## full-Heusler SnNi2Ti
DFT (LDA) results
D(E) averaged from about 0.2 eV below to about 0.2 eV above E_F: 0.626 states/eV per atom
⟨v_F⟩: 3.203 10⁵ m/s
Hill-averaged shear modulus G_H: 42.87 GPa
isotropic Young's modulus in the Voigt–Reuss–Hill (VRH) scheme: 119.7 GPa
c11: 211.4 GPa
c12: 180.8 GPa

## trigonal Al3Pt2 (space group P-3m1), +3% (0001) biaxial strain
vdW-DF-C09 results
D(E) averaged from about 0.2 eV below to about 0.2 eV above E_F: 0.190 states/eV per atom
total energy per atom referenced to zero strain: 26.29 meV per atom
average in-plane stress (σ_xx + σ_yy)/2 (tensile > 0): 8.315 GPa

## inverse perovskite InSc3C
rev-vdW-DF2 results
remark: doubtful
D(E) averaged from about 0.2 eV below to about 0.2 eV above E_F: 0.151 states/eV per atom

## fcc Ag, under 10 GPa pressure
DFT (LDA) results
D(E) averaged from about 0.2 eV below to about 0.2 eV above E_F: 0.251 states/eV per atom
⟨v_F⟩: 14.52 10⁵ m/s
orientationally averaged unscreened plasma frequency: 9.485 eV
orientationally averaged ρλ figure of merit: 8.014 10⁻¹⁶ Ω m²
expt.: Ag (Fm-3m) at ambient pressure: plasma energy 9.2 eV (Drude plasma energy)

## rock-salt YAs (space group Fm-3m), -1.5% (001) biaxial strain
DFT-r2SCAN results
D(E) averaged from about 0.2 eV below to about 0.2 eV above E_F: 0.082 states/eV per atom
orientationally averaged unscreened plasma frequency: 1.908 eV
bare c-axis plasma frequency ω_p,c: 1.861 eV
orientationally averaged ρλ figure of merit: 87.81 10⁻¹⁶ Ω m²
resistivity–mean free path product in the basal plane: 85.49 10⁻¹⁶ Ω m²
out-of-plane (c-axis) ρλ product: 92.86 10⁻¹⁶ Ω m²

## orthorhombic CuSe2
DFT-PBEsol results
D(E) averaged from about 0.2 eV below to about 0.2 eV above E_F: 0.472 states/eV per atom
Hill-averaged shear modulus G_H: 28.97 GPa
isotropic Young's modulus in the Voigt–Reuss–Hill (VRH) scheme: 77.59 GPa
ν_H: 0.339
longitudinal wave velocity of the polycrystalline aggregate: 4.279 km s⁻¹
v_t (polycrystal): 2.111 km s⁻¹

## tetragonal AlNiAgTi (space group P4mm)
DFT-PBE results
D(E) averaged from about 0.2 eV below to about 0.2 eV above E_F: 0.801 states/eV per atom
⟨v_F⟩: 3.787 10⁵ m/s
spin polarization near E_F: 16.23 %
largest local magnetic moment (spin contribution): 0.530 Bohr magnetons

## rhombohedral SnTe (space group R-3m), lattice parameters set to GeTe values
DFT-PBE results
remark: doubtful
D(E) averaged from about 0.2 eV below to about 0.2 eV above E_F: 0.081 states/eV per atom

## fluorite-type CoSi2 (space group Fm-3m)
DFT-PBEsol results
D(E) averaged from about 0.2 eV below to about 0.2 eV above E_F: 0.339 states/eV per atom
⟨v_F⟩: 7.517 10⁵ m/s
orientationally averaged unscreened plasma frequency: 6.447 eV
orientationally averaged ρλ figure of merit: 9.220 10⁻¹⁶ Ω m²
expt.: plasma energy 5.8 eV (optical)

## CsCl-type PdCa (space group Pm-3m)
DFT-r2SCAN results
D(E) averaged from about 0.2 eV below to about 0.2 eV above E_F: 0.343 states/eV per atom
⟨v_F⟩: 7.054 10⁵ m/s
Hill-averaged shear modulus G_H: 21.74 GPa
isotropic Young's modulus in the Voigt–Reuss–Hill (VRH) scheme: 58.29 GPa
c11: 82.02 GPa
c12: 50.53 GPa

## L10 AgPd
DFT-r2SCAN results
D(E) averaged from about 0.2 eV below to about 0.2 eV above E_F: 0.382 states/eV per atom
⟨v_F⟩: 7.948 10⁵ m/s

## WV2Ru (space group Fm-3m)
DFT-PBE results
D(E) averaged from about 0.2 eV below to about 0.2 eV above E_F: 0.555 states/eV per atom
⟨v_F⟩: 3.037 10⁵ m/s
Hill-averaged shear modulus G_H: 115.8 GPa
isotropic Young's modulus in the Voigt–Reuss–Hill (VRH) scheme: 300.9 GPa
c11: 440.0 GPa
c12: 153.8 GPa